We ran B3LYP-D4/C-PCM with 12 explicit outer waters on the aqueous species Cu(C3H2O4)(OH)(H2O)2⁻ (square pyramidal, doublet, ligand bound by 2 carboxyl O; ligand, in any protonation state: malonate) and found that its average Cu–O bond distance for coordinated carboxy groups is 1.983 Å, its average Cu–OH bond length is 1.924 Å, its average Cu–O distance to the coordinated water molecules is 2.187 Å, its total number of HBs donated to the outer solvating waters is 5 and its number of H-bonds accepted from outer-shell waters is 8.